Computed values

| compound | symmetry | case | method | remark | result |
|---|---|---|---|---|---|
| InHgBi2As2 | Pm | - | HSE12 | - | density of states within about 0.2 eV of the Fermi level 0.352 states/eV per atom |
| AgNi2In | P6_3/mmc, hexagonal | same cell size and shape as MgNi2In | WC | doubtful: the average over energy may be far from the value at the Fermi level itself, and can even change the other way | density of states within about 0.2 eV of the Fermi level 0.660 states/eV per atom |
| V2Si | I4/mcm, tetragonal | - | LDA (VWN) | - | density of states within about 0.2 eV of the Fermi level 1.121 states/eV per atom |
| Sr2Mg2Ag2Si3Ge | C2 | - | HSE03 | - | density of states within about 0.2 eV of the Fermi level 0.202 states/eV per atom |
| CeSH | P6_3/mmc, hexagonal | - | r2SCAN | - | density of states within about 0.2 eV of the Fermi level 0.875 states/eV per atom; spin polarisation near the Fermi level 99.85 %; largest spin moment on one atom 0.897 μB |
| NiSi2 | Fm-3m | +4.5% shear strain between [110] and [001] | LDA | - | density of states within about 0.2 eV of the Fermi level 0.305 states/eV per atom; mean Fermi velocity 6.453 10⁵ m/s; energy relative to the unstrained cell 6.673 meV/atom; shear stress 3.705 GPa |
| Cu2IrHg | P4/mmm, tetragonal | same cell size and shape as Cu2IrZn | HSE06 | - | density of states within about 0.2 eV of the Fermi level 0.347 states/eV per atom; mean Fermi velocity 6.625 10⁵ m/s |
| Ta2InC | R3m, rhombohedral | - | r²SCAN+rVV10 | - | density of states within about 0.2 eV of the Fermi level 0.377 states/eV per atom; mean Fermi velocity 5.276 10⁵ m/s |
| NiAu3 | P4/mmm, tetragonal | - | r²SCAN+rVV10 | - | density of states within about 0.2 eV of the Fermi level 0.505 states/eV per atom; mean Fermi velocity 5.773 10⁵ m/s |
| GdNiAs | P63/mmc | - | r2SCAN | - | density of states within about 0.2 eV of the Fermi level 0.353 states/eV per atom; spin polarisation near the Fermi level 42.67 %; shear modulus (Hill average) 52.74 GPa; Young's modulus (Hill average) 137.0 GPa; elastic constant C11 211.4 GPa; elastic constant C12 105.2 GPa |
| Ni3Zn3Ge | R-3m, rhombohedral | - | HSE06 | doubtful | density of states within about 0.2 eV of the Fermi level 0.314 states/eV per atom |
| Hf3Ru2Ni | P4/mmm, tetragonal | - | LDA | - | density of states within about 0.2 eV of the Fermi level 0.697 states/eV per atom |
| L12 CrPd3 | Pm-3m, cubic | shear strain of +2.25% between the [110] and [001] directions | mBEEF | not the ground state | density of states within about 0.2 eV of the Fermi level 1.218 states/eV per atom; mean Fermi velocity 2.817 10⁵ m/s; spin polarisation near the Fermi level 38.87 %; largest spin moment on one atom 3.439 μB; energy relative to the unstrained cell -0.095 meV/atom; shear stress 1.389 GPa |
| Cu2Al | Fm-3m, cubic | - | r²SCAN-L | - | density of states within about 0.2 eV of the Fermi level 0.399 states/eV per atom; mean Fermi velocity 10.79 10⁵ m/s |
| Mn4Al3Si | P4/mmm, tetragonal | +0.75% biaxial strain parallel to (001) | PBEsol | - | density of states within about 0.2 eV of the Fermi level 0.834 states/eV per atom; spin polarisation near the Fermi level -70.98 %; largest spin moment on one atom 1.956 μB; energy relative to the unstrained cell 0.495 meV/atom; mean in-plane stress, positive in tension 0.879 GPa |
| MgHfPt4Zn2 | P4/mmm, tetragonal | - | GAM | - | density of states within about 0.2 eV of the Fermi level 0.411 states/eV per atom |
| LaPdMnGe2 | I-4m2, tetragonal | +2% biaxial strain parallel to (110) | GAM | - | density of states within about 0.2 eV of the Fermi level 0.471 states/eV per atom; spin polarisation near the Fermi level -17.17 %; largest spin moment on one atom 3.978 μB; energy relative to the unstrained cell 6.419 meV/atom; mean in-plane stress, positive in tension 3.024 GPa |
| SnIrF6 | R-3, rhombohedral | - | HSE06 | doubtful: it relaxed to a cell whose proportions differ from the given one's by over 8% | density of states within about 0.2 eV of the Fermi level 0.351 states/eV per atom |
| CdSnS2 | Amm2, orthorhombic | - | r²SCAN-L | - | density of states within about 0.2 eV of the Fermi level 0.156 states/eV per atom; mean Fermi velocity 3.590 10⁵ m/s |
| TiCrC2 | R3m, rhombohedral | same cell size and shape as TiMoC2 | HSE06 | - | density of states within about 0.2 eV of the Fermi level 0.054 states/eV per atom |
| TiTa4 | R-3m | -3.6% biaxial strain in the (0001) plane | r²SCAN+SOC | - | density of states within about 0.2 eV of the Fermi level 1.462 states/eV per atom; energy relative to the unstrained cell 42.77 meV/atom; mean in-plane stress, positive in tension -10.96 GPa |
| V2Fe | P-3m1, trigonal | at 5 GPa | r2SCAN | - | density of states within about 0.2 eV of the Fermi level 0.440 states/eV per atom |
| RuRh3 | P-6m2, hexagonal | - | BEEF-vdW | - | density of states within about 0.2 eV of the Fermi level 1.515 states/eV per atom; mean Fermi velocity 3.674 10⁵ m/s |
| LaPd2Ga3 | P6/mmm, hexagonal | - | LAK | - | density of states within about 0.2 eV of the Fermi level 0.387 states/eV per atom |
| YAu4CuGa2 | P4/mmm | - | HSE06 | - | density of states within about 0.2 eV of the Fermi level 0.334 states/eV per atom |
| Sr2MnO3 | Immm, orthorhombic | - | PBEsol | - | density of states within about 0.2 eV of the Fermi level 0.186 states/eV per atom; spin polarisation near the Fermi level -21.94 %; shear modulus (Hill average) 65.81 GPa; Young's modulus (Hill average) 162.2 GPa; largest spin moment on one atom 2.742 μB; Poisson's ratio (Hill average) 0.233 |
| TaNbMoP3 | R3 | - | WC | - | density of states within about 0.2 eV of the Fermi level 0.419 states/eV per atom |
| WVTiC3 | P-6 | - | r2SCAN | - | density of states within about 0.2 eV of the Fermi level 0.421 states/eV per atom; spin polarisation near the Fermi level 6.43 %; largest spin moment on one atom 0.851 μB |
| In3NAsSb | P3m1, trigonal | [1-100] axis strained uniaxially by +1% | TM | - | density of states within about 0.2 eV of the Fermi level 0.167 states/eV per atom |
| Ca2TaO4 | I4/mmm | at 2 GPa | LDA | - | density of states within about 0.2 eV of the Fermi level 0.321 states/eV per atom |
| delafossite PdCoO2 | R-3m | -1.6% biaxial strain in the (10-10) plane | HSE06 | - | density of states within about 0.2 eV of the Fermi level 0.073 states/eV per atom; energy relative to the unstrained cell 9.439 meV/atom; mean in-plane stress, positive in tension -9.569 GPa |
| CsCl-type AuMg | - | +1.5% biaxial strain parallel to (001) | AM05 | - | density of states within about 0.2 eV of the Fermi level 0.284 states/eV per atom; mean Fermi velocity 13.37 10⁵ m/s |